First-principles data

Ru(0001) surface with a 1/4 ML p(2×2) oxygen adlayer in hcp hollow sites, surface Ru atom (bonded to 9 Ru, and to O and C of the adsorbate; 1.2 Å below the adsorbate-free surface's top heavy atom) beside intact adsorbed COS, coverage 0.99 per nm²
functional: r2SCAN on r2SCAN+rVV10 geometries
remark: partly dissociated, with a bond stretched by over 18%; at best metastable, as a reacted form is lower
initial-state Bader charge of Ru (no core hole): 0.19 e
QTAIM charge of Ru in the presence of the core hole, including the hole's charge: -0.11 e